Calculations on ReAs2 [P6_3/mmc] with r2SCAN meta-GGA yield a formation energy of 0.06 eV per atom.